[r2SCAN+rVV10] MgGa2Te4 in I-4, at T = 600 K: intragrain lattice thermal conductivity along a for a grain size of 100 nm = 1.2 W m-1 K-1, lattice thermal conductivity along the b axis within a single 100 nm grain = 1.2 W m-1 K-1, intragrain lattice thermal conductivity along c for a grain size of 100 nm = 1.7 W m-1 K-1
[PBEsol on HSE06 bands + spin-orbit coupling] CuAu-type InGaP2, hole carriers: μ_drift (∥ a, 300 K) = 310 cm² V⁻¹ s⁻¹, c-axis drift mobility (300 K) = 260 cm² V⁻¹ s⁻¹
[PBEsol + spin-orbit coupling] CaScPt2 in P4/mmm: phonon cutoff energy = 36 meV
[r2SCAN+U] Ba2MoF8 in C2/m: cell volume per atom = 18.3 Å³ per atom
[HSE06] BiCrO4 in Cmcm: optical permittivity ε_opt = 4.83, index of refraction = 2.20, birefringence Δn = 0.214, reflectance in the transparent region below the gap = 0.140, electronic contribution to the polarizability = 12.1 Å³ per formula unit
[HSE06 + spin-orbit coupling] SrMg3Si2 in C2/m, hole carriers: Seebeck coefficient (1e+18 cm⁻³ doping, 900 K) = 39 uV/K, Seebeck coefficient (1e+19 cm⁻³ doping, 900 K) = 38 uV/K, Seebeck coefficient (1e+20 cm⁻³ doping, 900 K) = 37 uV/K, Seebeck coefficient (1e+21 cm⁻³ doping, 900 K) = 24 uV/K
[r²SCAN] KMgP in P4/nmm, at T = 300 K: a-axis phonon thermal conductivity κph = 6.0 W m-1 K-1, lattice thermal conductivity κl in the b direction = 6.0 W m-1 K-1, lattice thermal conductivity κl in the c direction = 2.2 W m-1 K-1
[r2SCAN+rVV10] Hg2SeS in I-42d (remark: without LO-TO splitting): highest optical phonon frequency at Γ = 267 cm-1
[r2SCAN+rVV10] GeBr2F10 in P21/c: closest Ge–F contact distance = 1.74 Å, closest Br–F contact distance = 1.75 Å
[r²SCAN] CoSi3P3 in P21: maximum Pockels coefficient r_max = 1.10 pm/V, max. electro-optic FOM (n³r) = 69.8 pm/V, highest n³r normalized by the relative permittivity in the field direction = 3.53 pm/V
[HSE06 + spin-orbit coupling] Ba2CaWO6 in I4/m, conduction electrons: Seebeck coefficient (1e+18 cm⁻³ doping, 300 K) = -582 uV/K, Seebeck coefficient (1e+19 cm⁻³ doping, 300 K) = -385 uV/K, Seebeck coefficient (1e+20 cm⁻³ doping, 300 K) = -201 uV/K, Seebeck coefficient (1e+21 cm⁻³ doping, 300 K) = -69 uV/K
[r²SCAN] Ga3AlN4 in Pm, at T = 600 K: median free path ℓ of the phonons that carry heat = 200 nm, median phonon group velocity (heat-carrying modes) = 4.3 km/s, median phonon scattering time for heat-carrying modes = 43 ps
[r2SCAN + spin-orbit coupling] Ag2HgSnTeSe3 in Cm (remark: The undoped crystal's own electrons and holes change the coefficient by 10 μV/K or more up to 10¹⁹ per cm³ at 300 K, up to 10²⁰ at 600 K and up to 10²⁰ at 900 K, and the second set's often at heavier doping and lower temperature too. Those values, of which some even have their sign reversed, hang on the gap, and on giving electrons and holes the same relaxation time. r2SCAN can close a real gap. HSE06 gives these bands a gap of 0.23 eV): undoped thermopower at room temperature with ∇T along the direction of best electrical conduction = 7 uV/K, undoped thermopower at 600 K with ∇T along the direction of best electrical conduction = 23 uV/K, undoped thermopower at 900 K with ∇T along the direction of best electrical conduction = 17 uV/K, S (undoped, second-best conducting axis, 300 K) = -64 uV/K, S (undoped, second-best conducting axis, 600 K) = -68 uV/K, S (undoped, second-best conducting axis, 900 K) = -88 uV/K
[r2SCAN + spin-orbit coupling] α-KNO3 in Pnma, conduction electrons: Seebeck coefficient (1e+18 cm⁻³ doping, 300 K) = -591 uV/K, Seebeck coefficient (1e+19 cm⁻³ doping, 300 K) = -393 uV/K, Seebeck coefficient (1e+20 cm⁻³ doping, 300 K) = -204 uV/K, Seebeck coefficient (1e+21 cm⁻³ doping, 300 K) = -65 uV/K
[r²SCAN] Pd3B in Pnma: ħω_ph at 50% of cumulative ρ(77 K) = 13 meV
[r2SCAN+rVV10] Cs2BeSe2 in Cmmm: vibrational free energy F_vib at T = 50 K = 27 meV/atom, vibrational free energy F_vib at T = 100 K = 17 meV/atom, vibrational free energy F_vib at T = 200 K = -17 meV/atom, vibrational free energy F_vib at T = 298 K = -61 meV/atom, vibrational free energy F_vib at T = 600 K = -240 meV/atom, vibrational free energy F_vib at T = 1000 K = -534 meV/atom